First-principles data

gas-phase dissociation HfF(NMe2)⁺ → Hf(NMe2)⁺ + F
functional: ωB97M-V//ωB97X-D3(BJ)
remark: not checked against measurements
0 K dissociation energy: 6.12 eV

gas-phase dissociation InCl(NMe2)2⁻ → In(NMe2)2 + Cl⁻
functional: ωB97M-V//ωB97X-D3(BJ)
remark: not checked against measurements
0 K dissociation energy: 1.76 eV

gas-phase dissociation NiMe⁺ → Ni + CH3⁺
functional: ωB97M-V//ωB97X-D3(BJ)
remark: not checked against measurements; the double hybrid and the other functionals disagree
0 K dissociation energy: 4.27 eV

the gas-phase dissociation Sb(vinyl)2⁻ → Sb(vinyl)⁻ + C2H3
functional: ωB97M-V//ωB97X-D3(BJ)
remark: not checked against measurements
0 K dissociation energy: 2.84 eV